Computed values

crystal, symmetry, case, functional, "mean width of the phonons, as a share of their frequency, at 300 K by the Boltzmann equation in PBEsol [%]", share of the lattice thermal conductivity that is tunnelling between modes at 300 K by the Boltzmann equation in PBEsol [%]
Fe2Al2As2O9, Pbam, temperature: 300, Boltzmann equation in PBEsol, 1.80, 7.00